DFT results

HISS predicts that O_Cl in K4HClBr2 [P2/m] (1 in every 4 substituted) has a computed gap between filled and empty levels of 3.356 eV and a net spin moment of the cell of 1 μB.
r2SCANh predicts that neutral V_Sn in MgGaSnN3 [Cc] (36 atoms/cell) has a computed gap between filled and empty levels of 0.965 eV, a net spin moment of the cell of 4 μB and a largest spin moment on one atom of 0.702 μB.
HSE06 gives Ge substituting for C (site 3 of 8) in 24R-SiC [R3m] (12.5% Ge) a computed gap between filled and empty levels of 0.000 eV.
LDA gives P_S (site 2 of 2) in Mo2STe3 [P3m1] (1 in every 6 substituted) a computed gap between filled and empty levels of 0.000 eV.
HSE06 gives Cl substituting for Te in KAuTe [P63/mmc] (1 in 8) a computed gap between filled and empty levels of 0.000 eV.
HSE06 gives a neutral Ga vacancy (site 5 of 6) in InGa6As5Sb2 [Imm2] (28-atom cell) a computed gap between filled and empty levels of 0.000 eV.
RS-DDH predicts that Ge_Ga (site 2 of 2) in defect chalcopyrite MnGa2Se4 (10% Ge substitution) has a computed gap between filled and empty levels of 0.988 eV, a net spin moment of the cell of 24 μB and a largest spin moment on one atom of 4.436 μB.
HISS predicts that Fe substituting for Ga (site 5 of 5) in In2Ga5As5Sb2 [Cm] (1 in 15) (remark: doubtful: the moment doesn't fit the electron count, so bands are partly filled on this k-mesh) has a computed gap between filled and empty levels of 0.000 eV, a net spin moment of the cell of 4 μB and a largest spin moment on one atom of 3.463 μB.